First-principles data

Formula & Case & Functional & Remark & Result \\
\hline
C in-diffusion at Si-terminated TaSi$_2$(10$\bar{1}$2) & starting at the energetically preferred surface site and ending at the preferred site in the first 2.15 Å below the surface, 1.0 C atoms/nm² & rev-vdW-DF2 + harmonic transition-state theory & not checked against measurements & log10 of the rate constant in s⁻¹ (200 °C) 2.1; log10 of the rate constant in s⁻¹ (300 °C) 4.0; log10 of the rate constant in s⁻¹ (400 °C) 5.4 \\
alpha-quartz SiO$_2$ & complex formed by substitutional carbon on the silicon site and substitutional fluorine on the oxygen site (C$_\text{Si}$–F$_\text{O}$), charge state +1 & r2SCAN & - & Bader charge of O (one atom 1.7 Å from the defect's centre) -1.38 e; Bader charge of O (mean over 2 atoms 1.8 Å from the defect's centre) -1.35 e; Bader charge of Si (one atom 2.7 Å from the defect's centre) 3.24 e; Bader charge of Si (one atom 3.0 Å from the defect's centre) 3.24 e; Bader charge of O (mean over 2 atoms 3.2 Å from the defect's centre) -1.60 e; Bader charge of Si (one atom 3.2 Å from the defect's centre) 3.23 e \\
amorphous 1:1:4 indium-gallium-zinc oxide & Zn atom (bonded to 4 O at 1.94 to 1.99 Å) (the higher in coupling of 2 such), melt-quench model no. 3, without defects & r2SCAN & such values missed their lab check; a learned potential made the glass & quadrupole coupling C_Q of ⁶⁷Zn 15.5 MHz; field-gradient asymmetry η 0.42 \\
pristine Cu(111) & pivalic acid adsorbed, surface cell area 0.88 nm², p = 10 Pa & transition-state theory on rev-vdW-DF2//r2SCAN+rVV10 & this method missed its lab check on desorption & log10 of the equilibrium fractional coverage by the intact molecule, ignoring reactions (250 °C) -7.6 \\